Relaxed structures from a DFT study of these cases:
- cleavage on the (101) plane of Bi2O2Se (I4/mmm); anti-ThCr2Si2-type structure
- the (101) surface of Bi2O2Se (I4/mmm); anti-ThCr2Si2-type structure, cut between atomic planes 1.10 Å apart, with Bi outermost on both sides

They can include metastable forms, forms that only their symmetry keeps from distorting, and reference structures, such as a clean host or a free molecule. Many lattices were held, and may come from another functional. Learned potentials proposed many of the starting structures, and made any amorphous part.

A slab (10 Bi, 10 O and 5 Se atoms), relaxed in r2SCAN with the first 7 atoms held:
25
Lattice="3.8945 0 0 1.9473 6.4476 0 0 0 30" pbc="T T F"
Bi 1.947 4.669 12.58
Bi 1.947 1.212 13.675
O 3.895 0.011 14.056
Se 3.895 3.529 14.984
O 1.947 0.599 15.912
Bi 1.947 5.846 16.292
Bi 1.947 2.388 17.388
Bi 3.91 5.733 6.465
O 1.925 4.47 6.643
Se 3.854 1.181 7.533
O 3.878 4.848 8.445
Bi 1.941 3.671 8.644
Bi 1.979 0.18 10.083
O 1.933 5.308 10.346
Se 3.872 2.3 11.298
O 3.89 5.867 12.218
O 3.896 1.191 17.75
Se 3.904 4.763 18.667
O 1.954 1.75 19.62
Bi 3.88 0.428 19.883
Bi 1.951 3.384 21.324
O 3.904 2.207 21.523
Se 3.918 5.874 22.434
O 1.96 2.582 23.323
Bi 3.883 1.319 23.501
